Simulation summary

Formula; Symmetry; Case; Method; Result
In3BP4; Imm2; (001) biaxial strain, ε = +1.2%; PET-MAD-S 1.6 (machine-learned potential); "strain-induced change in total energy 1.107 meV atom⁻¹; ⟨σ∥⟩ (tension positive) 0.612 GPa"
K4Na2SbBi; P-6m2; uniaxial strain ∥ [1-100]: -3.6%, transverse dimensions constant; r²SCAN; "strain-induced change in total energy 5.692 meV atom⁻¹; axial stress under uniaxial loading (tensile positive) -1.331 GPa"
Sr2FeIr4Ge3; P-4m2; uniaxial strain ∥ [110]: +1.5%, transverse dimensions constant; PET-OMat-S (machine-learned potential); "strain-induced change in total energy 2.433 meV atom⁻¹; axial stress under uniaxial loading (tensile positive) 2.664 GPa"
Fe5Al3; Cmmm; under uniaxial strain of -1.5% in the [001] direction; PET-OMat-S (machine-learned potential); "strain-induced change in total energy 1.845 meV atom⁻¹; axial stress under uniaxial loading (tensile positive) -3.353 GPa"
Ag3HfF7; Cm; +2.4% uniaxial strain along [100], other dimensions held; GGA-PBEsol; "strain-induced change in total energy 1.628 meV atom⁻¹; axial stress under uniaxial loading (tensile positive) 1.987 GPa"
MnAu8Cu2; C2/m; +1.5% biaxial strain in the (100) plane; PET-OMat-S (machine-learned potential); "strain-induced change in total energy 1.717 meV atom⁻¹; ⟨σ∥⟩ (tension positive) 1.041 GPa"
MnPdN2; I-42d; under uniaxial strain of -1.2% in the [100] direction; PET-MAD-S 1.6 (machine-learned potential); "strain-induced change in total energy -1.267 meV atom⁻¹; axial stress under uniaxial loading (tensile positive) 0.829 GPa"
Ca4Mg4Si3Ge; I4mm; (001) biaxial strain, ε = +1.5%; GGA-PBEsol; "strain-induced change in total energy 2.919 meV atom⁻¹; ⟨σ∥⟩ (tension positive) 1.381 GPa"
orthorhombic inverse perovskite Ca3SiO; Pnma; under uniaxial strain of -1.5% in the [100] direction; r²SCAN; "strain-induced change in total energy 2.023 meV atom⁻¹; axial stress under uniaxial loading (tensile positive) -1.971 GPa"
Ni6Cu5Al; Immm; -1% uniaxial strain along [010]; EAM (force field); "strain-induced change in total energy 0.343 meV atom⁻¹; axial stress under uniaxial loading (tensile positive) -0.951 GPa"
CdHgZn3Se5; Imm2; +2% biaxial strain in the (001) plane; MACE-MPA-0+D3(BJ) (machine-learned potential); "strain-induced change in total energy 2.865 meV atom⁻¹; ⟨σ∥⟩ (tension positive) 0.886 GPa"
Ti2MoGe2Si4; C222; (100) biaxial strain, ε = -1.5%; PET-OMAD-S (machine-learned potential); "strain-induced change in total energy 7.576 meV atom⁻¹; ⟨σ∥⟩ (tension positive) -5.841 GPa"